A two-dimensional structure of InTe was studied in PBE0@PBE, where its theoretical direct band gap equals 2.992 eV.